Computed values

When Au3ZnSb2 (I4/mmm) is calculated with r²SCAN, the 5d-projected electron count per Au site in the occupied bands is 9.7, the EF-referenced center of mass of the occupied Au 5d partial DOS is -4.76 eV, the 3d-projected electron count per Zn site in the occupied bands is 10, the EF-referenced center of mass of the occupied Zn 3d partial DOS is -7.38 eV, the 5s-projected electron count per Sb site in the occupied bands is 1.8 and the EF-referenced center of mass of the occupied Sb 5s partial DOS is -9.38 eV.
When YRuRh2C (P4/mmm) is calculated with r²SCAN, the 4d-projected electron count per Y site in the occupied bands is 2.0, the EF-referenced center of mass of the occupied Y 4d partial DOS is -2.80 eV, the 4d-projected electron count per Ru site in the occupied bands is 7.2, the EF-referenced center of mass of the occupied Ru 4d partial DOS is -2.26 eV, the 4d-projected electron count per Rh site in the occupied bands is 8.1 and the EF-referenced center of mass of the occupied Rh 4d partial DOS is -2.82 eV.